Calculated properties

At the r2SCAN+rVV10 level, tetragonal GaAlSe3 (I41/amd) shows a calculated density of 4.44 g/cm³, an E_compound − E_competing phases of 26 meV atom⁻¹ and a cohesive energy of 3.79 eV atom⁻¹. According to r2SCAN, tetragonal FeNi6Si (P4/mmm) has a calculated density of 8.50 g/cm³, an E_compound − E_competing phases of 20 meV atom⁻¹, a cohesive energy of 4.92 eV atom⁻¹ and a Fermi-level density of states of 0.63 per eV per atom. According to r2SCAN+rVV10, trigonal Tl2S (P-3m1) has a calculated density of 8.13 g/cm³, a cohesive energy of 3.00 eV atom⁻¹ and a Fermi-level density of states of 0.064 per eV per atom. When Tl2S (R-3) is measured, the density is 8.39 g/cm³ (298 K) and the cohesive energy is 2.52 eV per atom (heats of formation). At the r2SCAN level, monoclinic BaRuO3 (P21/m) shows a calculated density of 6.48 g/cm³, an E_compound − E_competing phases of 16 meV atom⁻¹ and a cohesive energy of 5.40 eV atom⁻¹. According to r2SCAN+U+rVV10, cobalt talc (Co3Si4O10(OH)2) (P-1) has a calculated density of 3.56 g/cm³ and an E_compound − E_competing phases of -23 meV atom⁻¹. According to r2SCAN, orthorhombic LiCaPtIn (Cmc21) has a calculated density of 6.81 g/cm³, a cohesive energy of 3.67 eV atom⁻¹ and a Fermi-level density of states of 0.504 per eV per atom. According to r2SCAN, La2AlRhO6 (Pmc21) has a calculated density of 7.14 g/cm³, an E_compound − E_competing phases of 20 meV atom⁻¹ and a cohesive energy of 6.38 eV atom⁻¹. At the r2SCAN+rVV10 level, tetragonal Cu2MgGeSe4 (I-4) shows a calculated density of 5.02 g/cm³, an E_compound − E_competing phases of 31 meV atom⁻¹ and a cohesive energy of 3.68 eV atom⁻¹.